Crystal, Space group, System, Functional, Mean outward displacement of first-shell atoms from the defect site [angstrom], Displacement d_max of the most displaced host atom [angstrom]
GeO8Sn6, P6_3mc, "neutral O vacancy (site 3 of 4), 30-atom supercell", HSE06, -0.177, 0.181
ordered GaP0.5As0.5, P-4m2, "neutral As vacancy, 32-atom supercell", r²SCAN, -0.166, 0.221
AlAuMoTi, Pmmm, "neutral antisite Al on the Ti sublattice, 32-atom supercell", r²SCAN, -0.005, 0.039
Ti4Nb4Si5Ge3, Pm, "neutral Ge vacancy (site 2 of 3), 32-atom cell", r²SCAN, -0.082, 0.317
AgCoCu3, I4mm, "neutral Cu vacancy (next to 4 Ag, 4 Co and 4 Cu), 25-atom supercell", r²SCAN, -0.026, 0.071
Br3SbSr3, Pm-3m, "neutral antisite Sb on the Br sublattice, 28-atom supercell", r²SCAN, 0.095, 0.095
ordered Ga1.25Al0.75NP, Pm, "neutral N vacancy (site 2 of 4), 32-atom supercell", r²SCAN, -0.080, 0.621
AlCu5Ni2, Pbam, "neutral Cu vacancy (site 3 of 3), 32-atom supercell", r²SCAN, -0.027, 0.098